First-principles data

Compound & Symmetry & Functional & ΔE$_f$ [eV per atom] \\
\hline
Co$_2$RuSi$_2$ & I4/mmm & HSE06 hybrid DFT & 0.06 \\